With r²SCAN, we obtain for CN2Ta3(010) surface (space group Cm, no. 8) (film thickness 5.9 Å) a work function Φ of 4.48 eV.
With PET-MAD-S 1.6 (machine-learned potential), we obtain for MgS3SeZn3 (space group Cm, no. 8) an atomic volume of 21.2 Å³/atom.
Calculations on AlGaLaO6Y (space group R3, no. 146) with PBE yield a lattice parameter along the a axis of 5.457 Å and a c-axis length of 13.22 Å.
With PBEsol, we obtain for fluorite-type PtSn2(111) surface (film thickness 11.3 Å) a work function Φ of 4.14 eV.
Calculations on Ba2N(11-20) surface (space group R-3m, no. 166) (film thickness 6.0 Å) with PBE yield an electronic DOS in a window of about ±0.2 eV centered on the Fermi energy of 0.588 states/eV per atom.
With r²SCAN, we obtain for alpha-Ga2O3(0001) surface (film thickness 11.2 Å) an ionization potential of 6.98 eV.
Calculations on the (100) surface of HfO2 (space group P42/nmc) (3.6 Å film) with LAK yield an electron affinity (EA) of 1.96 eV. Experimentally, HfO2 (phase not stated) has an electron affinity of 2.7 eV.
Calculations on AgInLi2(110) surface (space group F-43m, no. 216) (film thickness 4.6 Å) with PBEsol yield a surface formation energy of 0.81 J/m2.
Calculations on CHfK4S6(010) surface (space group Imm2, no. 44) (film thickness 5.7 Å) with PBEsol yield a theoretical minimum vertical band gap of 1.955 eV.
With HSE06, we obtain for a sheet of Ti2Se3S (remark: doubtful: it includes the strain energy of another functional's geometry) a mixing enthalpy ΔH_mix with respect to TiS2 and TiSe2 in the same 2D structure of -0.091 meV/atom.
Calculations on an antimony-for-germanium substitution (next to 3 Sn and 3 Zr) in Ge3SnZr4 (space group P3m1, no. 156) (8.33% Sb-doped, at a (0001) biaxial strain of +2.4% (ordered structure's axes)) with PBEsol yield an electronic DOS in a window of about ±0.4 eV centered on the Fermi energy of 0.747 states/eV per atom.
With r²SCAN, we obtain for a lithium-for-cadmium substitution in CdO (space group Fm-3m, no. 225) (1/16 substitution) an electronic DOS in a window of about ±0.4 eV centered on the Fermi energy of 0.423 states/eV per atom.